Calculated properties

CaPtAs [Pmc21], (110) surface, 3.9 Å film / r²SCAN / electron affinity 2.19 eV
Ca2 Cd1 I6 [No. 12], freestanding sheet, 2-layer-thick film / HSE06+D3 / electron affinity 3.54 eV
O7 Sc2 Zr2 [No. 12], (010)-oriented surface, 8.9 Å thin film / rSCAN / electron affinity 2.81 eV
Ge1 O6 Si1 Sn1 [No. 149], (11-20)-oriented surface, 9.6 Å thin film / LDA / electron affinity 6.37 eV
BaMgBiF [P4/nmm], (100) surface, 9.3 Å film / HSE / electron affinity 2.19 eV
BaCuO2 (barium cuprate) [No. 152], (10-10)-oriented surface, 6.5 Å thin film / HSE / electron affinity 1.91 eV
O4 Ti1 V1, slab model of the (010) surface, t_film ≈ 8 Å, surface ∥ parent {100}_tet / HSE03 (remark: doubtful) / electron affinity 4.45 eV
Cd1 S3 Se1 Zn3 [No. 8], (010)-oriented surface, 9.8 Å thin film / r²SCAN / electron affinity 3.62 eV